Simulation summary

We ran PBEsol on LaInSc2O6 (R3) and found that its effective mass of electrons is 0.55 m_e.
We ran GLLB-SC on monoclinic Fe2GeS2Se (Pc, #7) and found that its effective mass of electrons is 1.00 m_e.
We ran PBEsol on monoclinic ordered Zr0.5Hf0.5O2 (C2, #5) and found that its effective mass of electrons is 0.69 m_e.
We ran r²SCAN on tetragonal GeTiO2Te (I4mm, #107) (remark: doubtful: the gap is so narrow that the bands may be inverted) and found that its effective mass of electrons is 0.74 m_e.
When orthorhombic Zr2PbCaO6 (Pmm2, #25) is calculated with LDA (remark: doubtful), the effective mass of electrons is 0.90 m_e.
When monoclinic Sn2GeSiO8 (C2/m, #12) is calculated with r²SCAN, the effective mass of electrons is 0.27 m_e.
When monoclinic Mo2W2STe7 (Pm, #6) is calculated with LDA (remark: doubtful), the effective mass of electrons is 0.58 m_e.
When ZrHf2S4Se2 (P3m1) (+0.5% biaxial strain in the (0001) plane) is calculated with r2SCAN+rVV10, the effective mass of electrons is 0.58 m_e.
When A-type La2O3 (biaxial ε∥ = +1.6%, (0001) plane) is calculated with PBEsol, the effective mass of electrons is 1.21 m_e.
We ran PW91 on orthorhombic Ti2SrBaO6 (Amm2, #38) and found that its effective mass of electrons is 0.63 m_e.
We ran PBE on MgCdZn2S4 (Pm) and found that its effective mass of electrons is 0.19 m_e.
We ran LAK on hexagonal GaInO3 (P6_3/mmc, #194) (in the LuGaO3 lattice) and found that its effective mass of electrons is 0.23 m_e.
When monoclinic Al3Ga2InN6 (Cm, #8) ([001] axis strained uniaxially by -0.5%) is calculated with PBEsol, the effective mass of electrons is 0.23 m_e.
When monoclinic ordered Ge0.5Si0.5O2 (Pc, #7) is calculated with PBEsol, the effective mass of electrons is 0.61 m_e.
When monoclinic I2O5 (P2_1/c, #14) (biaxial ε∥ = +3%, (010) plane) is calculated with r²SCAN, the effective mass of electrons is 0.90 m_e.
We ran PW91 on monoclinic TiHfS2Se2 (C2, #5) and found that its effective mass of electrons is 1.31 m_e.
When tetragonal Pt2BaSe3 (P4_12_12, #92) is calculated with LDA, the effective mass of electrons is 0.95 m_e.
When monoclinic ordered Hg0.125Zn0.875Te (Pm, #6) (biaxial ε∥ = +1.5%, (010) plane) is calculated with r²SCAN, the effective mass of electrons is 0.09 m_e.
We ran rev-vdW-DF2 on tetragonal Ga4NP3 (P-4m2, #115) (strained +2.25% in shear between [100] and [001]) and found that its effective mass of electrons is 0.07 m_e.
When monoclinic Ti3Bi4O12 (C2/m, #12) is calculated with GLLB-SC, the effective mass of electrons is 0.83 m_e.
When YScTa2O8 (P2) (+1.6% biaxial strain in the (001) plane) is calculated with GLLB-SC (remark: doubtful), the effective mass of electrons is 2.35 m_e.
We ran PBEsol on HfZr2TiO8 (Amm2) (remark: doubtful) and found that its effective mass of electrons is 1.33 m_e.
We ran GLLB-SC on cubic SnCsBr3 (biaxial ε∥ = -0.5%, (110) plane) and found that its effective mass of electrons is 0.16 m_e.
We ran PBE on bronze-phase TiO2 and found that its effective mass of electrons is 1.99 m_e. When TiO2 (anatase, I41/amd) is measured, the electron mass is 1 m_e (smallest effective mass, slightly oxygen-deficient).